At the r2SCAN level, KNi3S2Tl (R-3m) (remark: the magnetic order is undecided) shows a maximum atomic magnetic moment μ_max of 0.05 Bohr magnetons, a saturation magnetization of 0.01 T, an abs((N_↑ − N_↓)/(N_↑ + N_↓)) at EF of 35 % and a lowest energy among non-FM spin configurations, referenced to FM of 1 meV per magnetic atom.
At the r2SCAN level, BeCo4GaSi2 (R-3m) (remark: the magnetic order is undecided) shows a maximum atomic magnetic moment μ_max of 0.72 Bohr magnetons, a saturation magnetization of 0.26 T, an abs((N_↑ − N_↓)/(N_↑ + N_↓)) at EF of 44 % and a lowest energy among non-FM spin configurations, referenced to FM of 0.1 meV per magnetic atom.
At the r2SCAN level, B2Co2Mg (Cmmm) shows a maximum atomic magnetic moment μ_max of 0.87 Bohr magnetons, a saturation magnetization of 0.00 T, an abs((N_↑ − N_↓)/(N_↑ + N_↓)) at EF of 0.0 % and a lowest energy among non-FM spin configurations, referenced to FM of -19 meV per magnetic atom.
According to r2SCAN, B6Co2Nb3 (C2/m) (remark: the magnetic order is undecided) has a maximum atomic magnetic moment μ_max of 0.30 Bohr magnetons, a saturation magnetization of 0.00 T, an abs((N_↑ − N_↓)/(N_↑ + N_↓)) at EF of 0.0 % and a lowest energy among non-FM spin configurations, referenced to FM of -3 meV per magnetic atom.
At the r2SCAN level, CaF6GdNa (P3) (remark: the magnetic order is undecided) shows a maximum atomic magnetic moment μ_max of 6.88 Bohr magnetons, a saturation magnetization of 0.00 T and a lowest energy among non-FM spin configurations, referenced to FM of 0.0 meV per magnetic atom.
At the r2SCAN level, AlNb6Sn (Pm-3) (remark: the magnetic order is undecided) shows a maximum atomic magnetic moment μ_max of 0.11 Bohr magnetons, a saturation magnetization of 0.11 T, an abs((N_↑ − N_↓)/(N_↑ + N_↓)) at EF of 6 % and a lowest energy among non-FM spin configurations, referenced to FM of 1 meV per magnetic atom.
According to r2SCAN, HOV2 (R-3m) has a maximum atomic magnetic moment μ_max of 1.03 Bohr magnetons, a saturation magnetization of 0.00 T, an abs((N_↑ − N_↓)/(N_↑ + N_↓)) at EF of 0.0 % and a lowest energy among non-FM spin configurations, referenced to FM of -22 meV per magnetic atom.
At the r2SCAN+rVV10 level, HSc2Si2Ti2 (I4/mmm) shows a maximum atomic magnetic moment μ_max of 0.16 Bohr magnetons, a saturation magnetization of 0.13 T, an abs((N_↑ − N_↓)/(N_↑ + N_↓)) at EF of 10 % and a lowest energy among non-FM spin configurations, referenced to FM of 5 meV per magnetic atom.
According to r2SCAN, InCrS3 (R3c) (remark: the magnetic order is undecided) has a maximum atomic magnetic moment μ_max of 2.78 Bohr magnetons, a saturation magnetization of 0.36 T and a lowest energy among non-FM spin configurations, referenced to FM of 1 meV per magnetic atom.
According to r2SCAN, InN3Ti4 (R-3m) (remark: the magnetic order is undecided) has a maximum atomic magnetic moment μ_max of 0.17 Bohr magnetons, a saturation magnetization of 0.03 T, an abs((N_↑ − N_↓)/(N_↑ + N_↓)) at EF of 14 % and a lowest energy among non-FM spin configurations, referenced to FM of 0.0 meV per magnetic atom.
At the r2SCAN level, Cd7Rh4Ti5 (P4/mmm) (remark: the magnetic order is undecided) shows a maximum atomic magnetic moment μ_max of 0.80 Bohr magnetons, a saturation magnetization of 0.00 T, an abs((N_↑ − N_↓)/(N_↑ + N_↓)) at EF of 0.0 % and a lowest energy among non-FM spin configurations, referenced to FM of -1 meV per magnetic atom.
According to r2SCAN, FeKSe2 (I-42d) has a maximum atomic magnetic moment μ_max of 3.46 Bohr magnetons and a saturation magnetization of 0.00 T. In experiments on FeKSe2 (C2/c), the ordered moment is 3 μB (for Fe, moment perpendicular to chain).